TiV3Ga2C2 in P3m1, (10-10) surface; r²SCAN; surface energy: 2.1 J/m^2
β-zinc molybdenum oxide, (120)-oriented surface; r²SCAN; surface energy: 0.7 J/m^2
orthorhombic zinc monoantimonide in Pbca, (100)-oriented surface; r²SCAN; surface energy: 0.4 J/m^2
Cd2SrO3 in Immm, (001)-oriented surface; r²SCAN (remark: perhaps lowered by a distortion); surface energy: 0.7 J/m^2
BaRhP in P213, (210) surface; r²SCAN; surface energy: 1.0 J/m^2
Bi2MnSc6 in P-62m, (10-10)-oriented surface, spin polarisation off; GGA-PBEsol; surface energy: 1.1 J/m^2
AgMg2AlS4 in I-42m, (102) surface; r2SCAN+rVV10; surface energy: 0.8 J/m^2
Fe4ErB in P6/mmm, (21-31)-oriented surface; r²SCAN; surface energy: 2.4 J/m^2